DFT results

We ran one-shot HSE06 on r²SCAN+rVV10 orbitals and geometries on a free-standing (111) film of 5 cation layers cut from monoclinic (P21/c) ZrO2 (with 1 × (O replaced by 2 Cl) on each face per 49 Å² cell) (remark: this method missed its lab check; the k-mesh can miss a band edge) and found that its ionisation energy (from the bulk band edge, face with the higher vacuum level) is 9.31 eV and its ionisation energy (from the bulk band edge, face with the lower vacuum level) is 8.94 eV.
When an unsupported 5-cation-layer (111) slab cleaved from ferroelectric o-Hf0.5Zr0.5O2 (Pca21) (polar axis c, Hf and Zr in alternate planes, with 1 × (O replaced by N on the positive face and H⁺ added on the negative face) per 45 Å² cell) is calculated with one-shot HSE06 on r²SCAN+rVV10 orbitals and geometries (remark: this method missed its lab check; sensitive to the arrangement of H; the k-mesh can miss a band edge), the ionisation energy (from the bulk band edge, polarization's positive face) is 7.88 eV and the ionisation energy (from the bulk band edge, polarization's negative face) is 7.16 eV.